Relaxed structures from a DFT study of S on Si's site at the 90° Shockley partial in Si (Fd-3m)

They can include metastable forms and reference structures, such as a clean host or a free molecule. Learned potentials proposed many of the starting structures, and made any amorphous part.

The defect in the dipole's cell (SSi575), relaxed in r2SCAN:
576
Lattice="18.8433 -18.9121 -0.0004 21.0148 18.9121 -0.0003 0 0 15.3992" pbc="T T T"
Si 16.46 -12.99 0.04
Si 23.086 -12.988 0.045
Si 18.674 -12.202 0.037
Si 25.257 -12.151 0.041
Si 11.929 -9.855 0.026
Si 18.637 -9.842 -0.002
Si 7.475 -6.661 0.048
Si 9.704 -5.791 0.045
Si 31.816 -2.82 0.049
Si 30.752 3.358 0.038
Si 30.724 5.778 0.028
Si 32.953 6.657 0.037
Si 26.257 9.048 0.002
Si 28.495 9.85 0.029
Si 15.168 12.177 0.025
Si 21.755 12.21 0.033
Si 17.344 13.005 0.031
Si 23.971 12.995 0.044
Si 21.011 -16.151 0.094
Si 16.561 -15.35 0.076
Si 9.694 -3.374 0.067
Si 5.069 -2.75 0.103
Si 31.344 -0.526 0.071
Si 35.367 2.755 0.081
Si 8.647 2.9 0.129
Si 4.343 3.57 0.099
Si 17.248 15.357 0.072
Si 23.874 15.356 0.084
Si 19.425 16.163 0.083
Si 37.959 -0.39 0.169
Si 2.487 0.403 0.181
Si 35.703 0.398 0.206
Si 4.743 -0.393 0.254
Si 9.091 0.621 0.531
Si 11.359 0.632 1.427
S 28.77 -0.621 1.741
Si 15.736 -0.394 1.698
Si 26.381 -3.588 1.841
Si 13.144 -3.474 1.826
Si 19.883 -3.544 1.841
Si 28.588 -2.898 1.834
Si 15.443 -2.74 1.825
Si 22.116 -2.738 1.839
Si 22.357 -0.386 1.791
Si 17.997 0.397 1.767
Si 24.598 0.411 1.755
Si 18.279 2.746 1.824
Si 24.95 2.75 1.847
Si 11.775 2.914 1.787
Si 27.252 3.483 1.85
Si 13.989 3.602 1.807
Si 20.515 3.551 1.84
Si 14.051 5.942 1.847
Si 15.29 -9.844 1.926
Si 21.945 -9.844 1.922
Si 28.52 -9.791 1.872
Si 17.521 -9.058 1.918
Si 24.14 -9.036 1.916
Si 30.736 -6.777 1.869
Si 17.551 -6.695 1.88
Si 24.152 -6.692 1.882
Si 32.907 -5.953 1.944
Si 13.081 -5.856 1.879
Si 19.782 -5.904 1.876
Si 26.361 -5.929 1.865
Si 20.627 5.91 1.874
Si 27.336 5.862 1.894
Si 29.6 6.614 1.946
Si 16.258 6.708 1.868
Si 22.861 6.699 1.885
Si 9.686 6.805 1.865
Si 16.28 9.052 1.904
Si 22.898 9.062 1.919
Si 11.902 9.818 1.872
Si 25.131 9.841 1.931
Si 18.477 9.856 1.915
Si 17.699 -16.144 2.009
Si 19.895 -15.35 2.011
Si 13.089 -13.028 1.967
Si 19.788 -12.994 1.968
Si 15.315 -12.216 1.958
Si 21.985 -12.198 1.964
Si 10.813 -9.032 1.953
Si 10.825 -6.626 1.957
Si 6.319 -5.891 1.978
Si 32.848 -3.617 1.982
Si 6.247 -3.517 2.015
Si 34.985 -2.752 1.999
Si 8.467 -2.65 2.027
Si 31.957 2.636 1.985
Si 5.441 2.769 2.034
Si 34.177 3.512 1.992
Si 7.568 3.664 2.042
Si 7.508 5.996 1.971
Si 29.611 9.022 1.952
Si 18.441 12.211 1.951
Si 25.108 12.213 1.964
Si 20.64 13.002 1.962
Si 20.537 15.358 2.002
Si 22.735 16.149 2.015
Si 1.418 -0.401 2.099
Si 34.53 -0.418 2.102
Si 32.196 0.269 2.137
Si 39.026 0.409 2.087
Si 5.81 0.421 2.203
Si 8.089 -0.311 2.389
Si 12.372 -0.303 3.422
Si 27.806 0.29 3.614
Si 14.664 0.409 3.599
Si 12.023 -2.646 3.743
Si 19.058 -0.4 3.707
Si 25.574 -0.42 3.69
Si 21.304 0.411 3.725
Si 28.371 2.63 3.749
Si 14.994 2.754 3.725
Si 10.774 3.763 3.737
Si 18.632 -9.848 3.848
Si 25.224 -9.822 3.845
Si 14.164 -9.055 3.846
Si 20.845 -9.055 3.843
Si 27.421 -9.046 3.801
Si 14.191 -6.673 3.809
Si 20.868 -6.699 3.807
Si 27.418 -6.726 3.791
Si 29.631 -6.032 3.771
Si 16.445 -5.905 3.8
Si 23.079 -5.899 3.805
Si 29.648 -3.716 3.771
Si 16.541 -3.541 3.758
Si 23.16 -3.548 3.774
Si 18.801 -2.752 3.764
Si 25.374 -2.768 3.771
Si 21.594 2.761 3.767
Si 17.216 3.542 3.752
Si 23.855 3.551 3.776
Si 17.322 5.898 3.789
Si 23.966 5.912 3.808
Si 10.78 6.069 3.778
Si 12.998 6.748 3.777
Si 19.537 6.7 3.802
Si 26.222 6.673 3.821
Si 13 9.069 3.796
Si 19.57 9.059 3.835
Si 15.196 9.848 3.829
Si 21.786 9.849 3.848
Si 21.011 -16.153 3.943
Si 16.551 -15.356 3.924
Si 16.452 -12.996 3.888
Si 23.084 -12.991 3.895
Si 18.668 -12.207 3.885
Si 25.256 -12.156 3.89
Si 11.924 -9.861 3.876
Si 7.476 -6.662 3.897
Si 9.705 -5.791 3.894
Si 9.696 -3.374 3.916
Si 31.781 -2.859 3.933
Si 35.352 2.751 3.927
Si 30.726 3.348 3.886
Si 4.343 3.568 3.948
Si 30.709 5.773 3.883
Si 32.943 6.649 3.888
Si 26.255 9.053 3.854
Si 28.496 9.849 3.877
Si 15.162 12.185 3.864
Si 21.755 12.209 3.882
Si 17.339 13.009 3.877
Si 23.972 12.994 3.894
Si 17.239 15.362 3.919
Si 23.875 15.354 3.932
Si 19.417 16.163 3.929
Si 5.07 -2.751 3.952
Si 37.914 -0.395 3.992
Si 2.49 0.402 4.028
Si 35.631 0.388 4.015
Si 8.649 2.9 3.979
Si 4.746 -0.394 4.103
Si 31.287 -0.581 4.246
Si 9.095 0.622 4.38
Si 29.058 -0.632 5.321
Si 11.361 0.633 5.276
Si 15.734 -0.393 5.554
Si 17.994 0.397 5.627
Si 24.602 0.414 5.644
Si 11.775 2.915 5.637
Si 28.52 -9.791 5.723
Si 30.731 -6.766 5.712
Si 17.551 -6.695 5.731
Si 24.155 -6.697 5.732
Si 13.081 -5.856 5.729
Si 19.782 -5.904 5.729
Si 26.361 -5.929 5.714
Si 26.418 -3.593 5.69
Si 13.144 -3.474 5.677
Si 19.882 -3.545 5.696
Si 28.632 -2.906 5.679
Si 15.443 -2.74 5.678
Si 22.114 -2.74 5.699
Si 22.36 -0.388 5.656
Si 18.278 2.746 5.677
Si 24.952 2.753 5.698
Si 27.261 3.462 5.698
Si 13.989 3.603 5.658
Si 20.514 3.551 5.696
Si 27.336 5.849 5.736
Si 14.051 5.943 5.698
Si 20.627 5.91 5.725
Si 16.257 6.71 5.716
Si 22.862 6.699 5.739
Si 9.687 6.804 5.715
Si 16.279 9.055 5.749
Si 11.899 9.826 5.715
Si 13.09 -13.022 5.818
Si 19.786 -12.996 5.816
Si 15.317 -12.213 5.808
Si 21.983 -12.2 5.813
Si 15.291 -9.842 5.776
Si 21.943 -9.846 5.772
Si 17.522 -9.058 5.768
Si 10.812 -9.032 5.803
Si 24.139 -9.04 5.766
Si 10.825 -6.626 5.807
Si 32.913 -5.969 5.797
Si 6.321 -5.892 5.827
Si 31.955 2.654 5.849
Si 34.179 3.519 5.842
Si 7.509 5.996 5.821
Si 29.596 6.616 5.801
Si 29.609 9.023 5.803
Si 22.898 9.061 5.77
Si 25.131 9.841 5.783
Si 18.477 9.857 5.763
Si 18.44 12.211 5.797
Si 25.109 12.213 5.814
Si 20.639 13.003 5.809
Si 20.537 15.359 5.847
Si 17.695 -16.145 5.853
Si 19.893 -15.352 5.858
Si 32.852 -3.637 5.852
Si 6.249 -3.518 5.864
Si 34.987 -2.756 5.855
Si 8.468 -2.65 5.876
Si 1.407 -0.403 5.934
Si 39.006 0.405 5.91
Si 5.443 2.769 5.883
Si 7.569 3.664 5.891
Si 22.735 16.149 5.861
Si 34.604 -0.411 5.989
Si 5.817 0.422 6.049
Si 32.311 0.31 6.136
Si 8.093 -0.311 6.237
Si 12.369 -0.302 7.274
Si 28.051 0.31 7.342
Si 25.752 -0.398 7.499
Si 14.661 0.411 7.453
Si 27.423 -6.726 7.641
Si 29.642 -6.049 7.637
Si 29.653 -3.747 7.617
Si 16.543 -3.539 7.61
Si 23.196 -3.531 7.62
Si 18.803 -2.75 7.618
Si 25.418 -2.739 7.606
Si 12.021 -2.646 7.593
Si 19.066 -0.399 7.564
Si 21.317 0.41 7.589
Si 28.403 2.652 7.612
Si 14.992 2.756 7.577
Si 21.601 2.76 7.619
Si 17.215 3.543 7.603
Si 23.864 3.548 7.633
Si 10.773 3.764 7.588
Si 17.321 5.9 7.638
Si 10.778 6.069 7.629
Si 12.995 6.754 7.626
Si 12.997 9.077 7.645
Si 16.458 -12.989 7.737
Si 23.085 -12.991 7.744
Si 18.673 -12.202 7.735
Si 25.256 -12.156 7.74
Si 11.929 -9.852 7.727
Si 18.637 -9.842 7.698
Si 25.225 -9.823 7.695
Si 14.168 -9.05 7.697
Si 20.852 -9.048 7.692
Si 27.421 -9.046 7.652
Si 7.475 -6.662 7.747
Si 14.194 -6.669 7.659
Si 20.88 -6.69 7.657
Si 16.447 -5.902 7.651
Si 23.094 -5.887 7.653
Si 9.704 -5.791 7.744
Si 30.736 3.378 7.748
Si 30.721 5.791 7.737
Si 23.969 5.909 7.661
Si 19.537 6.7 7.653
Si 26.228 6.661 7.672
Si 32.951 6.661 7.739
Si 26.258 9.045 7.703
Si 19.57 9.059 7.684
Si 15.198 9.842 7.678
Si 21.787 9.849 7.698
Si 28.495 9.85 7.729
Si 15.168 12.175 7.716
Si 21.756 12.209 7.729
Si 17.343 13.004 7.727
Si 23.972 12.992 7.743
Si 21.012 -16.152 7.789
Si 16.56 -15.349 7.771
Si 9.694 -3.374 7.766
Si 31.784 -2.885 7.798
Si 5.071 -2.751 7.799
Si 37.957 -0.392 7.846
Si 35.363 2.758 7.777
Si 8.647 2.901 7.829
Si 4.344 3.569 7.796
Si 17.248 15.356 7.77
Si 23.877 15.353 7.779
Si 19.426 16.161 7.778
Si 4.747 -0.394 7.943
Si 2.494 0.403 7.86
Si 35.7 0.402 7.883
Si 31.34 -0.605 8.166
Si 9.09 0.622 8.231
Si 11.356 0.633 9.128
Si 29.109 -0.604 9.209
Si 15.736 -0.393 9.404
Si 26.442 -3.575 9.534
Si 13.143 -3.473 9.527
Si 19.899 -3.539 9.543
Si 28.659 -2.884 9.516
Si 15.442 -2.739 9.527
Si 22.137 -2.733 9.543
Si 22.432 -0.386 9.493
Si 17.996 0.399 9.478
Si 24.707 0.399 9.464
Si 18.28 2.748 9.527
Si 24.982 2.746 9.545
Si 11.773 2.915 9.488
Si 13.985 3.608 9.509
Si 20.518 3.551 9.546
Si 14.047 5.949 9.549
Si 15.296 -9.837 9.625
Si 21.949 -9.84 9.622
Si 28.52 -9.79 9.575
Si 17.527 -9.052 9.618
Si 24.145 -9.032 9.615
Si 30.738 -6.772 9.576
Si 17.558 -6.689 9.58
Si 24.167 -6.688 9.581
Si 32.923 -5.979 9.649
Si 13.082 -5.854 9.579
Si 19.791 -5.898 9.577
Si 26.372 -5.914 9.562
Si 27.286 3.466 9.556
Si 27.346 5.848 9.594
Si 20.629 5.91 9.576
Si 16.256 6.708 9.566
Si 22.864 6.698 9.59
Si 9.685 6.806 9.566
Si 16.28 9.051 9.6
Si 22.898 9.061 9.62
Si 11.902 9.823 9.575
Si 25.134 9.834 9.634
Si 18.477 9.854 9.612
Si 18.444 12.207 9.646
Si 17.707 -16.139 9.701
Si 19.901 -15.346 9.706
Si 13.099 -13.015 9.668
Si 19.792 -12.99 9.665
Si 15.325 -12.207 9.658
Si 21.988 -12.195 9.662
Si 10.815 -9.028 9.654
Si 10.825 -6.623 9.658
Si 6.319 -5.891 9.678
Si 32.874 -3.651 9.704
Si 6.246 -3.517 9.714
Si 35.004 -2.758 9.705
Si 8.465 -2.65 9.727
Si 31.975 2.658 9.698
Si 5.44 2.769 9.733
Si 34.193 3.527 9.693
Si 7.567 3.664 9.741
Si 7.508 5.996 9.671
Si 29.601 6.624 9.654
Si 29.611 9.028 9.654
Si 25.109 12.208 9.665
Si 20.643 13 9.658
Si 20.544 15.355 9.695
Si 22.741 16.149 9.709
Si 1.439 -0.4 9.778
Si 34.666 -0.406 9.836
Si 39.059 0.416 9.75
Si 5.805 0.421 9.899
Si 32.394 0.322 9.998
Si 8.085 -0.311 10.088
Si 12.367 -0.302 11.123
Si 28.137 0.282 11.305
Si 14.658 0.411 11.299
Si 12.02 -2.646 11.442
Si 19.087 -0.398 11.404
Si 25.808 -0.392 11.37
Si 21.349 0.406 11.419
Si 14.991 2.756 11.424
Si 10.771 3.764 11.438
Si 18.643 -9.837 11.547
Si 25.229 -9.817 11.545
Si 14.171 -9.047 11.546
Si 20.857 -9.043 11.542
Si 27.424 -9.036 11.502
Si 14.196 -6.666 11.508
Si 20.887 -6.685 11.506
Si 27.43 -6.713 11.49
Si 29.646 -6.02 11.492
Si 16.45 -5.9 11.499
Si 23.101 -5.88 11.501
Si 29.668 -3.712 11.469
Si 16.547 -3.537 11.457
Si 23.211 -3.524 11.469
Si 18.809 -2.748 11.461
Si 25.436 -2.729 11.455
Si 28.421 2.639 11.473
Si 21.611 2.758 11.465
Si 17.214 3.545 11.452
Si 23.876 3.541 11.474
Si 17.32 5.901 11.489
Si 23.974 5.903 11.509
Si 10.778 6.07 11.479
Si 19.536 6.702 11.502
Si 26.234 6.652 11.528
Si 12.993 6.757 11.482
Si 12.996 9.081 11.506
Si 19.57 9.06 11.535
Si 15.2 9.837 11.53
Si 21.786 9.85 11.548
Si 21.011 -16.151 11.642
Si 16.573 -15.34 11.621
Si 16.468 -12.982 11.587
Si 23.086 -12.988 11.594
Si 18.68 -12.196 11.584
Si 25.257 -12.152 11.59
Si 11.932 -9.85 11.576
Si 7.474 -6.661 11.598
Si 9.704 -5.791 11.594
Si 9.693 -3.374 11.616
Si 31.812 -2.874 11.639
Si 35.382 2.767 11.624
Si 30.75 3.38 11.596
Si 4.343 3.57 11.647
Si 30.729 5.792 11.585
Si 32.958 6.665 11.589
Si 26.26 9.039 11.558
Si 28.495 9.85 11.58
Si 15.174 12.167 11.568
Si 21.755 12.21 11.582
Si 17.349 12.998 11.577
Si 23.971 12.994 11.593
Si 17.261 15.347 11.617
Si 23.875 15.355 11.631
Si 19.436 16.16 11.624
Si 5.07 -2.75 11.652
Si 38.017 -0.388 11.676
Si 2.486 0.403 11.725
Si 35.795 0.422 11.695
Si 8.646 2.901 11.679
Si 4.742 -0.393 11.802
Si 31.432 -0.584 11.989
Si 9.087 0.622 12.081
Si 11.355 0.632 12.977
Si 29.226 -0.587 13.236
Si 15.736 -0.393 13.246
Si 22.427 -0.388 13.343
Si 17.998 0.398 13.313
Si 24.701 0.396 13.306
Si 11.773 2.914 13.337
Si 28.521 -9.785 13.424
Si 17.559 -6.688 13.429
Si 24.169 -6.683 13.43
Si 30.729 -6.744 13.438
Si 13.082 -5.855 13.428
Si 19.791 -5.897 13.425
Si 26.375 -5.903 13.411
Si 26.453 -3.562 13.386
Si 13.144 -3.474 13.375
Si 19.896 -3.538 13.389
Si 28.67 -2.858 13.38
Si 15.443 -2.739 13.374
Si 22.132 -2.734 13.385
Si 18.281 2.747 13.372
Si 24.978 2.74 13.397
Si 27.288 3.435 13.413
Si 13.987 3.603 13.357
Si 20.517 3.551 13.388
Si 14.05 5.942 13.397
Si 20.629 5.91 13.422
Si 16.257 6.709 13.418
Si 22.863 6.697 13.434
Si 9.686 6.809 13.416
Si 11.897 9.843 13.431
Si 13.11 -13.006 13.516
Si 19.791 -12.991 13.517
Si 15.332 -12.2 13.507
Si 21.987 -12.194 13.513
Si 15.3 -9.832 13.475
Si 21.95 -9.839 13.472
Si 10.814 -9.03 13.503
Si 17.53 -9.05 13.467
Si 24.146 -9.028 13.465
Si 10.825 -6.625 13.507
Si 32.926 -5.98 13.497
Si 6.319 -5.89 13.528
Si 32.879 -3.658 13.547
Si 35.012 -2.763 13.543
Si 32.005 2.665 13.53
Si 34.208 3.54 13.541
Si 27.35 5.83 13.454
Si 7.509 5.998 13.521
Si 29.602 6.618 13.501
Si 29.61 9.025 13.503
Si 16.28 9.053 13.454
Si 22.898 9.061 13.468
Si 25.131 9.84 13.481
Si 18.478 9.855 13.465
Si 18.443 12.209 13.501
Si 25.108 12.213 13.513
Si 20.641 13.004 13.512
Si 17.702 -16.141 13.557
Si 19.898 -15.348 13.56
Si 6.245 -3.517 13.565
Si 8.465 -2.65 13.577
Si 1.419 -0.399 13.647
Si 34.784 -0.401 13.625
Si 39.028 0.41 13.632
Si 5.44 2.77 13.584
Si 7.568 3.666 13.591
Si 20.54 15.36 13.551
Si 22.738 16.151 13.564
Si 32.585 0.362 13.734
Si 5.807 0.422 13.753
Si 8.086 -0.311 13.939
Si 12.37 -0.303 14.971
Si 28.017 0.285 15.133
Si 14.663 0.409 15.146
Si 19.067 -0.399 15.245
Si 27.424 -6.713 15.339
Si 16.447 -5.902 15.348
Si 23.091 -5.888 15.349
Si 29.677 -3.671 15.323
Si 16.544 -3.539 15.305
Si 23.184 -3.534 15.317
Si 18.804 -2.751 15.308
Si 25.402 -2.745 15.297
Si 12.022 -2.646 15.292
Si 25.717 -0.405 15.255
Si 21.319 0.409 15.255
Si 14.993 2.753 15.273
Si 21.6 2.759 15.311
Si 17.216 3.542 15.3
Si 23.863 3.545 15.317
Si 10.772 3.763 15.287
Si 17.322 5.899 15.338
Si 10.779 6.069 15.328
Si 12.996 6.751 15.326
Si 13 9.073 15.346
Si 25.227 -9.816 15.394
Si 14.168 -9.051 15.396
Si 20.851 -9.049 15.391
Si 27.423 -9.036 15.352
Si 14.194 -6.669 15.358
Si 20.878 -6.691 15.355
Si 29.631 -5.996 15.365
Si 28.417 2.634 15.364
Si 23.969 5.907 15.356
Si 19.537 6.7 15.351
Si 26.226 6.665 15.368
Si 19.57 9.059 15.386
Si 15.198 9.843 15.384
Si 21.786 9.85 15.397
